Q: What does r2SCAN give for the (101) surface of SnO2 (P42/mnm) (rutile-type structure, 15.9 Å slab, relaxed in the 1×1 cell, cut between atomic planes 1.03 Å apart, with O outermost on both sides) (remark: may be a surface state)?
A: The depth of the highest filled level below the vacuum level is 7.50 eV.